DFT results

Task: estimate the HSE06-D3(BJ)//r²SCAN+rVV10 result for the reaction Ru(tmm)(CO)3 → Ru(tmm)(CO)2* + CO (Ru(tmm)(CO)3 = tricarbonyl(trimethylenemethane)ruthenium) at a full inhibitor layer of butanethiol (bound by BuSH → C4H9S* + H*; 0.8 per nm²) on bare amorphous HfO2 (1.19 nm² cell) (remark: not checked against measurements; from a constrained structure, not a true saddle; one patch of a glass that a learned potential made).
Answer: apparent barrier (transition state vs. separated reactants) 0.95 eV, barrier height measured from the adsorbed state 2.17 eV and transition-state energy difference between the inhibited and uninhibited surfaces (inhibited − uninhibited, each at its best site) 0.72 eV